We ran r2SCAN+rVV10 on CsTlCl2 (R-3m) and found that its ab-plane hole mass is 2.3 m0 and its c-axis hole effective mass is 3.0 m0. When Ba2Ag3US6 (C2/m) is calculated with r2SCAN+rVV10, the hole effective mass at 4° from [101] is 0.61 m0, the b-axis hole effective mass is 2.2 m0 and the hole effective mass at 17° from [10−1] is 6.3 m0. When Ca4CeN4 (C2/m) is calculated with r²SCAN, the b-axis hole effective mass is 0.69 m0, the hole effective mass at 4° from [10−1] is 3.0 m0 and the m_h at 21° to the (001) plane normal is 6.9 m0. When CoSnF4 (C2) is calculated with r2SCAN+U, the b-axis hole effective mass is 3.8 m0, the m_h at 13° to the (001) plane normal is 5.1 m0 and the m_h at 13° to [100] is 7.0 m0.